Calculated properties

Task: estimate the mBJ result for CdZn3S3Se (space group R3m).
Answer: mean electron mass 0.25 m_e

Task: estimate the DFT (PBEsol) result for LaAu2Pt3 (space group Cmmm).
Answer: phonon-limited resistivity at 300 K 28 μΩ cm

Task: estimate the DFT (r2SCAN) result for gallium tantalate (space group C2/m) (remark: doubtful).
Answer: mean electron mass 1.61 m_e

Task: estimate the hybrid DFT (HSE06) result for TaGeAs (space group P3212).
Answer: energy of formation -0.2 eV/atom

Q: What does DFT (r2SCAN) give for Hg2Zn3STe4 (space group R3m)?
A: The density is 6.452 g/cm³, the mean distance to the nearest neighbour is 2.600 Å, the lattice constant a is 4.351 Å, the lattice constant c is 53.67 Å and the mean distance from the Hg site to its 4 nearest neighbours is 2.787 Å.

Q: What does r2SCAN+rVV10 give for Ca2CdTeO6 (space group Fm-3m) (remark: doubtful: it includes the strain energy of another functional's geometry)?
A: The energy of formation is -2.1 eV/atom.

Q: What does DFT (r2SCAN) give for ZrNbTiN3 (space group P6322)?
A: The volume is 11 Å³/atom.

Q: What does DD-r2SCANH give for SrH2S2 (space group P-3m1)?
A: The computed band gap is 5.8 eV.